At the r²SCAN level, Ba3AgSb2O9 [P-3m1] shows a mean atomic volume of 14.4 A^3/atom.